Calculated properties

SiOC(CH3)(CHC(CH3)(O))(a) fragmentation to acac(a) + Si(a) on (111)-oriented platinum, acac: acetylacetonate by optB88-vdW//rev-vdW-DF2 (remark: not checked against measurements) -> ΔrE for separately adsorbed species 0.70 eV
breakdown of CH2C(CH2)N already adsorbed on Hf/N-terminated HfN(100) into CH2CN* and CH2* by optB88-vdW//rev-vdW-DF2 (remark: not checked against measurements) -> ΔrE for separately adsorbed species 0.59 eV
cyclo[CH(SiH)CHCHCHCH]* → cyclo[CH(Si)CHCHCHCH]* + H* on Si/Ti-terminated Ti5Si3(0001) by r2SCAN+rVV10//rev-vdW-DF2 (remark: not checked against measurements; run without spin, with rev-vdW-DF2's change with spin added; the program warned about an electronic state) -> ΔrE for separately adsorbed species -0.89 eV
step in which adsorbed RuH2 and adsorbed H react to give adsorbed RuH and adsorbed H2 on Al/Ru-terminated RuAl(110) by RPBE//rev-vdW-DF2 (remark: this method puts whole depositions too far uphill) -> ΔrE for separately adsorbed species 0.21 eV
β-phase Si3N4 (0001) surface functionalized with OH at 6.0 groups/nm² and NH at 6.0 groups/nm², etch step (*N)SiF3 + HCl(g) → *NH + SiClF3(g) (HCl breaking the last Si-N back bond; once the site has reacted with 2 HF), lateral cell size: 1.50 nm² by HSE06-D3(BJ)//r2SCAN+rVV10 with a ωB97M-V cluster correction (remark: not checked against measurements; the reference surface relaxed to a lower form; the surface is metastable, as it has a lower form) -> energy of reaction for infinitely separated reactants and products -0.14 eV
glassy In2O3, reaction In-O + NH3 → In-NH2 + H-O of one molecule with one In-O bond, arithmetic mean across 3 typical bonds by PBE0-D3(BJ) on r2SCAN+rVV10 geometries (remark: the same calculation in r2SCAN+rVV10 missed its lab check on reaction energies; a learned potential made the glass; the search is unsure in glasses with a metal; at some sites the attacked bond doesn't fully break; at some sites it includes a lasting rearrangement of the glass) -> reaction energy ΔE referenced to the isolated molecule and the bare glass, negative if favorable 1.41 eV
surface reaction SiCl2I(ads) → SiClI(ads) + Cl(ads) on ScSi(010) with mixed Sc/Si termination (c < a < b) by r2SCAN+rVV10//rev-vdW-DF2 (remark: not checked against measurements) -> ΔrE for separately adsorbed species -0.99 eV
CHCHCCHCH(a) → CHCHCCH(a) + CH(a) on the iridium (100) surface by optB88-vdW//rev-vdW-DF2 (remark: not checked against measurements) -> ΔrE for separately adsorbed species -0.03 eV
the reaction TaNBr4* → TaBr4* + N* on N-terminated ε-TaN(10-11) by rev-vdW-DF2 (remark: this method puts whole depositions too far uphill) -> ΔrE for separately adsorbed species 0.29 eV
4H-SiC (11-20) surface with the remaining sites H-covered, reaction C2H2(g) → C2H2* (addition to dangling bonds; one C atom bonds to each site) at two top atoms that face each other across a trough (bare Si and bare C), 1.07 nm² simulation cell by r2SCAN+rVV10 (remark: not checked against measurements) -> reaction energy ΔE, separated reactants → product -4.84 eV
a-Si:H with 10 at.% H (H12Si108 model), reaction Si-H + HCl → Si-Cl + H2 of one molecule with one Si-H bond, bond length 1.5 Å (site chosen for a low product energy), attacked Si bonded to 1 H and 3 Si, leaving H bonded to 1 Si by r2SCAN+rVV10 (remark: this method missed its lab check on reaction energies; a learned potential made the glass; some cells of the glass have a lower form) -> E(reacted glass) + E(gas-phase by-product) − E(pristine glass) − E(gas-phase reactant) -0.92 eV
N2H4* + I* -> NH2NH* + HI* on Cu (111) by RPBE//rev-vdW-DF2 (remark: not checked against measurements) -> ΔrE for separately adsorbed species 1.86 eV